DFT results

* Mg11Co2 [I-43m]: r²SCAN field gradient Vzz (Co) 3.70 ×10²¹ V/m², field gradient's asymmetry (Co) 0.77, quadrupole coupling size (Co) 37.6 MHz, highest NQR line (Co) 7.53 MHz
* Sb₂AsP [Pm]: r2SCAN+rVV10 colour CIELAB (L*) 84, colour CIELAB (a*) 1, colour CIELAB (b*) -4, colour CIELAB (C*) 4
* LaCuGe [P6̄m2]: r²SCAN elastic constant (C11) 163 GPa, elastic constant (C12) 64.1 GPa, elastic constant (C13) 40.4 GPa, elastic constant (C33) 138 GPa, elastic constant (C44) 36.7 GPa
* Sr2Pd4CuGa3 [P-4m2]: r²SCAN colour CIELAB (L*) 82, colour CIELAB (a*) 1, colour CIELAB (b*) 9, colour CIELAB (C*) 9